Computed values

## MgLaYO₄ (magnesium lanthanum yttrium oxide) (space group No. 107), on the lattice of MgLaScO4
DFT (r2SCAN) results
electron effective mass: 0.53 electron masses

## α-quartz SiO₂ (space group No. 152), +1.2% biaxial strain in the (0001) plane
revPBE results
electron effective mass: 0.51 electron masses
experiment: SiO2 (amorphous): electron mass 0.5 m_e (film, tunnelling effective mass, thermally grown thin oxide, Fowler-Nordheim tunnelling)

## Mg₃SeTe₂ (space group No. 44)
DFT (LDA) results
electron effective mass: 0.16 electron masses

## W₂Mo₂S₃Se₅ (space group No. 156), -2% biaxial strain in the (0001) plane
DFT (LDA) results
electron effective mass: 0.49 electron masses

## HgZn₄S₅ (mercury zinc sulfide) (space group No. 160), +1.2% shear strain between [0001] and [11-20]
DFT (PBEsol) results
electron effective mass: 0.13 electron masses

## NaOH (space group No. 57), +0.75% biaxial strain in the (010) plane
mBJ results
electron effective mass: 0.59 electron masses

## SbI3 (space group P63), -2.4% uniaxial strain along [11-20]
GLLB-SC results
electron effective mass: 0.49 electron masses

## Ga₃In₂P₅ (gallium indium phosphide) (space group No. 160)
DFT (PBE) results
electron effective mass: 0.07 electron masses

## Ca2BiTaO6 (space group I4/m)
DFT (PBE) results
electron effective mass: 0.59 electron masses

## InGa₃O₆ (indium gallium oxide) (space group No. 8), at 3 GPa
PBE+D3(BJ) results
electron effective mass: 0.21 electron masses

## LuScAl₂O₆ (lutetium scandium aluminum oxide) (space group No. 123), on the lattice of LuYAl2O6
DFT (PBEsol) results
electron effective mass: 0.70 electron masses

## InAl₄Sb₅ (indium aluminum antimonide) (space group No. 160), at 3 GPa
vdW-DF2 results
remark: doubtful
electron effective mass: 0.28 electron masses